Calculated properties

With PBEsol on HSE06 geometries, we obtain for a pair made of a Si dopant on a Hf site and a C dopant on an O site in HfZrO<sub>4</sub> (Pc, monoclinic) (polar orthorhombic phase, Hf and Zr in alternate (001) planes, charge -1, spin 1/2, on the O site with 2 Hf and 2 Zr at a mean 2.19 Å, about C1 symmetry, nucleus: Zr with 6 O at 2.04 to 2.28 Å and 1 C at 2.33 Å, 2.33 Å from the atom with the most spin) (remark: this charge is never the stable one) a ⁹¹Zr nuclear quadrupole coupling constant (NQCC) of -16.1 MHz and an atomic spin population (Voronoi partitioning) of 0.060 electrons.

With DD-PBE0 on HSE06 geometries, we obtain for a pair made of an O vacancy defect and a Mg dopant on a Zr site in monoclinic ZrO<sub>2</sub> (charge +1, spin 1/2, on the O site with 3 Zr at a mean 2.09 Å, about C1 symmetry, nucleus: Zr with 7 O at 2.05 to 2.31 Å, 2.31 Å from the atom with the most spin) (remark: this charge is never the stable one) a ⁹¹Zr nuclear quadrupole coupling constant (NQCC) of -32.2 MHz and an atomic spin population (Voronoi partitioning) of -0.010 electrons.